{"formula": "VHf2CN2", "sg": "Imm2", "case": "(010) in-plane biaxial strain of -4.5%, no out-of-plane cell relaxation", "xc": "rSCAN", "remark": "not the ground state; doubtful", "DOS within ~0.2 eV of E_F [states/eV per atom]": 0.439}
{"formula": "AlBNP", "sg": "Pm", "xc": "GGA-PBE", "DOS within ~0.2 eV of E_F [states/eV per atom]": 0.108}